Calculated properties

tetragonal SrRuIrSn2 (P4/nmm) was studied in r²SCAN, where its Ru–Sn nearest-neighbor distance equals 2.63 angstrom, its Ir–Sn nearest-neighbor distance equals 2.66 angstrom and its Sr–Ru nearest-neighbor distance equals 3.39 angstrom.